Simulation summary

With r2SCAN+rVV10, we obtain for the reaction Hf(OtBu)4 → C16H35HfO4* + H* (by C-H scission; Hf(OtBu)4 = tetrakis(tert-butoxo)hafnium) at a full inhibitor layer of bis(dimethylamino)dimethylsilane (bound by SiMe2(NMe2)2 → SiC4H12N* + C2H6N*; 1.3 per nm²) on bare W(110) surface (1.48 nm² periodic slab model) (remark: not checked against measurements; the inhibitors move aside, over an unknown barrier) a ΔE‡ relative to the separated reactants of 0.65 eV, an activation barrier relative to the adsorbed state of 1.57 eV, an E_TS(inhibited) − E_TS(uninhibited), each at its best site of 3.56 eV and a reaction energy before product desorption, relative to the separated reactants of -0.34 eV. Calculations on the reaction [C5H9O2]* + HfCl4 → Cl* + [C5H9O2]HfCl3 at a full inhibitor layer of pivalic acid (bound by tBuCOOH + OH* → C5H9O2* + H2O; 2.8 per nm²), less one molecule per cell, on amorphous SiO2 with 4.1 OH per 100 Å² of surface (1.45 nm² periodic slab model) with rev-vdW-DF2//r2SCAN+rVV10 (remark: not checked against measurements; one patch of a glass that a learned potential made; the slab has a lower form) yield a ΔE‡ relative to the separated reactants of 0.56 eV, an activation barrier relative to the adsorbed state of 1.52 eV, a reaction energy before product desorption, relative to the separated reactants of -0.21 eV and an overall reaction energy, separated reactants to separated products of 0.20 eV. Calculations on the reaction [C8H17O3P]H* + RuO4 → [C8H17O3P]ORuO2(OH)* at a full inhibitor layer of octylphosphonic acid (bound by OctPO3H2 + NH2* → PC8H18O3* + NH3; 4.3 per nm²) on a-Si3N4 with an areal density of 4.3 per nm² for NH2 and 4.3 per nm² for NH (1.16 nm² periodic slab model) with optB88-vdW//r2SCAN+rVV10 (remark: not checked against measurements; its edge-sharing tetrahedra may be unusually reactive; one patch of a glass that a learned potential made; the slab has a lower form) yield a ΔE‡ relative to the separated reactants of 0.56 eV, an activation barrier relative to the adsorbed state of 1.05 eV and a reaction energy before product desorption, relative to the separated reactants of -1.32 eV. With rev-vdW-DF2//r2SCAN+rVV10, we obtain for the reaction [C4H9S]* + SiH3(NiPr2) → NiPr2* + [C4H9S]SiH3 (SiH3(NiPr2) = (diisopropylamino)silane) at a full inhibitor layer of butanethiol (bound by BuSH → C4H9S* + ½ H2; 5.7 per nm²), less one molecule per cell, on bare Ru(0001) surface (1.57 nm² periodic slab model) (remark: not checked against measurements; from a constrained structure, not a true saddle) a ΔE‡ relative to the separated reactants of 3.31 eV and an activation barrier relative to the adsorbed state of 3.83 eV. With ωB97M-V//r2SCAN+rVV10, we obtain for the reaction O-H* + AlMe2(OiPr) → O-AlMe(OiPr)* + CH4 (AlMe2(OiPr) = isopropoxodimethylaluminium) at a full inhibitor layer of (dimethylamino)trimethylsilane (bound by SiMe3(NMe2) + H* → SiC3H9* + C2H7N; 2.7 per nm²) on amorphous Al2O3 with 7.2 OH per 100 Å² of surface (1.11 nm² periodic slab model) (remark: not checked against measurements; one patch of a glass that a learned potential made; the slab has a lower form) a ΔE‡ relative to the separated reactants of -0.19 eV, an activation barrier relative to the adsorbed state of 1.26 eV, an E_TS(inhibited) − E_TS(uninhibited), each at its best site of 1.55 eV, a reaction energy before product desorption, relative to the separated reactants of -2.45 eV and an overall reaction energy, separated reactants to separated products of -2.29 eV. Calculations on the reaction HfCl4 → HfCl3* + Cl* at a full inhibitor layer of methanesulfonic acid (bound by MeSO3H + OH* → CH3SO3* + H2O; 4.2 per nm²), less one molecule per cell, on amorphous HfO2 with 6.7 OH per 100 Å² of surface (1.19 nm² periodic slab model) with rev-vdW-DF2//r2SCAN+rVV10 (remark: not checked against measurements; one patch of a glass that a learned potential made; the reference layer relaxed to a lower form) yield a ΔE‡ relative to the separated reactants of -0.13 eV, an activation barrier relative to the adsorbed state of 0.82 eV and an E_TS(inhibited) − E_TS(uninhibited), each at its best site of 1.63 eV. Calculations on the reaction MoO2Cl2 → MoO2Cl* + Cl* at a full inhibitor layer of acetylacetone (enol) (bound by Hacac → C5H7O2* + ½ H2; 2.7 per nm²) on bare Cu(111) surface (1.48 nm² periodic slab model) with optB88-vdW//r2SCAN+rVV10 (remark: not checked against measurements; from a constrained structure, not a true saddle; the inhibitors move aside, over an unknown barrier; the top may be a constrained point on the way into the layer) yield a ΔE‡ relative to the separated reactants of -0.62 eV and an E_TS(inhibited) − E_TS(uninhibited), each at its best site of 0.17 eV.